Crystal, Space group, System, Method, Remark, Result
VNi5 intermetallic, Cmmm, -, MEAM (force field), doubtful: it relaxed to a cell whose proportions differ from the given one's by over 8%; without LO-TO splitting, maximum zone-center phonon frequency (no LO-TO splitting) 470 1/cm
GaAl2P3, P3m1, "Ge substituting for Ga (site 2 of 2), 1 in 8", r2SCAN, -, unit-cell edge length a 3.867 Å; lattice constant c 19.02 Å; average nearest-neighbor distance at the 4-coordinate dopant site 2.406 Å; per-atom volume change ΔV/V0 0.247 %
Li2Mg3CdSc2Te8, C2, -, PBEsol, -, ΔEf -0.83 eV/atom
zinc tantalum nitride Zn2TaN3, Cmc2_1, -, HISS, -, calculated minimum direct band gap 4.211 eV
bismuth telluride BiTe2, C2/m, "neutral Bi vacancy (site 1 of 2), 36-atom cell, Te-rich", rVV10, doubtful, E_f 1.22 eV
calcium nickel gallium silicide Ca2Ni3GaSi4, C222, "Pd on the Ni site (4-fold site), 1 in 9", r2SCAN, -, substitution energy -0.65 eV
HfNbCSn, -, "(10-10) film, about 8 Å thick, with Ge for the outermost Sn", LDA, -, density of states within about 0.2 eV of the Fermi energy 0.677 states/eV per atom
ScNi4As2, P42/mnm, "(001) surface, 3.7 Å film", PET-MAD-S 1.6 (machine-learned potential), -, surface energy γ 1.58 J/m^2
InAl2P2Sb, Imm2, -, PET-OMat-S (machine-learned potential), -, ΔEf -0.32 eV/atom
yttrium cobalt aluminum germanide Y2CoAl4Ge2, I4/mmm, -, LDA, doubtful: it includes the strain energy of another functional's geometry, ΔEf -0.72 eV/atom
Hf3S5Te, P31m, "sheet, 4 layers", rVV10, -, calculated bandgap 0.69 eV
PdGa4Al intermetallic, I4/mcm, "Cd on the Al site, 25% Cd", HSE06, doubtful, density of states within about 0.4 eV of the Fermi energy 0.246 states/eV per atom
Ti3Fe5RuSi2Ge, Cm, -, HSE06, -, compression modulus 254 GPa
rubidium gold silicide RbAu3Si, R3, "Pb on the Si site, 1 in 7", BLYP+D3, -, calculated gap between the highest occupied and lowest unoccupied levels 0.090 eV
WNi2 intermetallic, P6/mmm, -, r2SCAN, without LO-TO splitting, maximum zone-center phonon frequency (no LO-TO splitting) 324 1/cm
tantalum niobium oxide TaNbO5, Cc, "neutral Nb vacancy, 28-atom cell", LDA, doubtful, calculated widest band gap in the vicinity of the Fermi level 0.944 eV